Simulation summary

We ran r²SCAN+rVV10 on a surface Ir atom (bonded to 9 Ir, and to Cl of the adsorbate; level with the adsorbate-free surface's top heavy atom; one of 4 alike) beside reacted SiMeCl3 (split into CH3Cl2Si (on Ir) and Cl (on Ir)) on adsorbate-free Ir(111) (surface coverage 0.98 nm⁻²) (remark: other products may be lower) and found that its smallest bonded Ir–Ir distance is 2.63 angstrom, its longest Ir–Ir bond length is 2.79 angstrom and its bond length between surface Ir and adsorbate Cl is 2.50 angstrom.

When an O atom (bonded to 1 In, 1 Ga and 2 Zn at 1.87 to 2.36 Å) in amorphous indium gallium zinc oxide with an atomic ratio of In:Ga:Zn = 2:2:1 (defect-free quenched configuration #7) is calculated with r²SCAN with semicore states (remark: such values missed their lab check; a learned potential made the glass), the electric quadrupole coupling constant C_Q of the O-17 nucleus is 2.09 MHz.

We ran HSE06 on r²SCAN geometries on an O atom (bonded to 2 In and 1 Ga at 1.93 to 2.10 Å) in low-density non-crystalline InGaZnO4 (mass density 4.75 g/cm³) (defect-free quenched configuration #3) (remark: such values missed their lab check; a learned potential made the glass) and found that its electric quadrupole coupling constant C_Q of the O-17 nucleus is 5.69 MHz.

When IrF3 adsorbed on Si-terminated IrSi(011) (axes b < a < c) is calculated with rev-vdW-DF2 (remark: some starts fell apart, so it may be short-lived), the zero-point energy change on adsorption (ΔZPE) is 0.04 eV, the Bader net charge Q_ads is -1.46 e, the ΔΦ upon adsorption (1 adsorbate per 1.57 nm²) is 0.64 eV and the highest-frequency harmonic mode of the adsorbate is 604 1/cm.

When CH2N surface species on an Al3Ta(110) slab with aluminum termination is calculated with rev-vdW-DF2 (remark: this method missed its lab check), the reaction energy to form it from the gases CH4, NH3 and H2 is 0.95 eV.

We ran HSE06 on r²SCAN+rVV10 geometries on rock salt AlN with Hf on 12.5% of the cation sites and compensating vacancies on 4.17% of the cation sites (stress-free, one quasi-random Al40Hf6N48 cell) (remark: the same calculation in r2SCAN+rVV10 missed its lab check) and found that its relative energy with respect to the wurtzite phase is 203.1 meV per formula unit.

When an O atom (bonded to 3 In and 1 Ga; 3.40 Å from the defect) at interstitial H (charge -1; as a hydroxyl; nearest metals Ga at 2.5 Å, Ga at 2.6 Å, Ga at 2.9 Å, Ga at 3.0 Å and Zn at 3.2 Å) in amorphous indium gallium zinc oxide with an atomic ratio of In:Ga:Zn = 1:2:1 is calculated with LAK on r²SCAN geometries (remark: such values missed their lab check; a learned potential made the glass; metals trap two of the electrons, and in HSE06 such forms are almost never as stable as charge +1), the electric quadrupole coupling constant C_Q of the O-17 nucleus is -2.48 MHz.

When sphalerite-type ZnO with Cd occupying 33.3% of the cation sublattice (relaxed lattice parameters and positions (zero stress), one Zn32Cd16O48 SQS, no configurational averaging) is calculated with GGA-PBEsol (remark: not checked against measurements), the unit-cell edge length a is 4.707 angstrom.

We ran r²SCAN on a Ga atom (bonded to 4 O at 1.80 to 1.84 Å) in Ga2O3 in the amorphous phase (defect-free quenched configuration #4) (remark: such values missed their lab check; a learned potential made the glass) and found that its C_Q(⁷¹Ga) is 13.9 MHz and its quadrupolar asymmetry parameter η_Q is 0.08.

We ran r²SCAN+rVV10 on Si(OEt)4 adsorbed on β-Si3N4(0001) with 6.0 OH and 6.0 NH per nm² (molecular adsorption, coverage 0.67 nm⁻²) (remark: the surface is metastable, as it has a lower form) and found that its surface deformation energy is 0.43 eV, its E(adsorbate in adsorbed geometry) − E(relaxed free adsorbate) is 0.20 eV, its interaction energy (E_int) of the distorted fragments, adsorbate and surface is -1.80 eV and its nonlocal dispersion contribution to the adsorption energy is -0.61 eV.

When orthorhombic KAu3Sn3 [Pmmn] (r2SCAN-optimized geometry with lattice parameters a < b < c) is calculated with HSE06 + Boltzmann transport with a constant mean free path (remark: the same calculation in r2SCAN missed its lab check), the normal Hall coefficient at 295 K (low field along a, negative for n-type conduction) is -0.293 ×10⁻¹⁰ m³/C, the normal Hall coefficient at 295 K (low field along b, negative for n-type conduction) is -2.56 ×10⁻¹⁰ m³/C, the low-field ordinary R_H (295 K, H ∥ c) is -0.867 ×10⁻¹⁰ m³/C and the direction-averaged ordinary low-field Hall coefficient R_H at 295 K (negative for electrons) is -1.24 ×10⁻¹⁰ m³/C.

When Bi on Mg's site in MgO [Fm-3m] is calculated with HSE (remark: a charge may not be stable), the no-phonon line energy for electron trapping by the defect in charge state +2 is 4.87 eV, the relaxation energy for electron capture in charge state +2 is 1.22 eV, the avg. phonon energy (e⁻ capture at q = +2) is 88 meV, the Huang–Rhys factor (lower bound) for electron capture in the +2 charge state is 13.9, the configuration-coordinate crossing-point barrier for electron capture by the +2 charge state is 2.74 eV and the emission peak energy for radiative electron capture in charge state +2 is 3.65 eV.